formula, symmetry, case, theory, remark, result, experimental value
ordered Mg₀.₅Cd₀.₅Se₀.₇₅Te₀.₂₅, "C2, no. 5", "S substituting for Se (site 2 of 2), 1 of 12 replaced", DFT (LDA), doubtful: it includes the strain energy of another functional's geometry, substitution energy E_sub -0.34 eV, -
Nb₉Mo₇, "Pm3̄m, no. 221", "Ta substituting for Nb (next to 8 Nb), 1 of 18 replaced", r2SCAN+SOC, doubtful: it includes the strain energy of another functional's geometry, substitution energy E_sub 0.01 eV, -
CuZrI₆, "C2, no. 5", "neutral vacancy on the Zr sublattice, cell size N_atoms = 32", B1WC, -, net magnetic moment of the simulation cell (spin only) 2 μB; highest spin magnetic moment among all atomic sites 0.341 μB, -
Mn₃Cr₂Fe₃Co₃Si₅, "R3m, no. 160", -, DFT-r2SCAN, doubtful, crystallographic density Dx 7.066 g/cc; average distance from each atom to its closest neighbor 2.396 Å; lattice constant a 7.920 Å; c 9.780 Å; average distance d_avg from Cr to the 14 nearest atoms 2.593 Å; average distance d_avg from Co to the 14 nearest atoms 2.593 Å, -
MgHfCuZn, "F4̄3m, no. 216", -, DFT-r2SCAN, -, heat of formation -0.16 eV per atom, -
Cs2MgZnTl2F8, Amm2, -, DFT (LDA), -, volume 16.2 Å3/atom, -
NbCr, "Pm3̄m, no. 221", "(110) slab, film thickness 6.5 Å", DFT-r2SCAN, -, surface energy γ 2.27 J/m2, -
ordered Hf₁.₅Zr₀.₅NbN₃, "P6̄m2, no. 187", "neutral vacancy on the N sublattice (next to 3 Hf and 3 Nb), cell size N_atoms = 48", MS-PBEl, -, DOS within ~0.4 eV of EF 0.341 states/eV per atom, -
chalcopyrite CuGaTe₂, -, "Bi substituting for Ga, 1 of 8 replaced", DFT-PBEsol, -, calculated electronic gap between occupied and empty levels 0.179 eV, -
Ru₅Al₆, "C2/m, no. 12", "neutral interstitial Ru, 33-atom cell, Al-rich growth conditions", r2SCAN+D3(BJ)-ATM, -, defect formation energy -0.14 eV, -
Hf₂TiSiC₄, "P3m1, no. 156", "(112̄0) slab, film thickness 6.8 Å", optB88-vdW, doubtful: it includes the strain energy of another functional's geometry, surface energy γ 1.92 J/m2, -
Zr4NbC5, I4/mmm, "W substituting for Zr (site 2 of 2), 12.5% W", DFT-HSE06, -, DOS within ~0.4 eV of EF 0.218 states/eV per atom, -
KMgSbCl6, P312, "(11-20) surface, 10.0 Å film", DFT-HSE06, -, calculated band-gap energy 4.25 eV, -
CdTe, "Pbca, no. 61", "(001) slab, film thickness 8.0 Å", DFT-r2SCAN, -, E_vac − E_CBM 3.66 eV, CdTe (F-43m): electron affinity 4.5 eV (300 K)
TiWCoPt, "Pmmm, no. 47", "Pb substituting for Pt, 1 of 8 replaced", DFT-PBEsol, -, substitution energy E_sub 2.73 eV, -
IrNi₅Zn₄, "P4/mmm, no. 123", -, PET-OMat-S (machine-learned potential), -, bulk modulus B0 165 GPa, -
Cd₄Zr₃ScBi₄, "I4̄2m, no. 121", -, DFT-r2SCAN, -, crystallographic density Dx 8.711 g/cc; average distance from each atom to its closest neighbor 3.040 Å; lattice constant a 6.509 Å; c 14.44 Å; average distance d_avg from Sc to the 12 nearest atoms 3.164 Å; average distance d_avg from Zr to the 12 nearest atoms 3.165 Å, -
HfTaVSi6, P2, "Sc substituting for Ta, 1 in 4", MS-B86bl, -, DOS within ~0.4 eV of EF 0.308 states/eV per atom, -
V10Mo, C2/m, -, r2SCAN+D3(BJ)-ATM, -, volume 13.3 Å3/atom, -
HfTi₂GeO₈, "Immm, no. 71", -, DFT-HSE06, -, heat of formation -2.87 eV per atom, -
SrMg₆In₆, "C2/m, no. 12", "neutral vacancy on the Mg sublattice (site 2 of 2), cell size N_atoms = 26", HSE03, -, DOS within ~0.4 eV of EF 0.388 states/eV per atom, -
ordered In₀.₅Al₀.₅P₀.₅Sb₀.₅, "R3m, no. 160", "Mg substituting for In (next to 4 Sb), 1 of 8 replaced", DFT (LDA), -, calculated electronic gap between occupied and empty levels 0.000 eV, -
RhPt3In, Cmcm, -, rev-vdW-DF2, -, DOS within ~0.2 eV of EF 0.983 states/eV per atom, -
Mn₃Sn, "P6₃/mmc, no. 194", "(0001) slab, film thickness 6.4 Å", DFT (LDA), -, work function 4.55 eV, -